DFT results

1. tetragonal Al4PSb3 in P-4m2, #115: GW (G₀W₀@PBE) theoretical smallest direct gap 1.375 eV
2. InGaAl2O6 in Cm, +4.5% biaxial strain in the (100) plane: LAK theoretical smallest direct gap 3.579 eV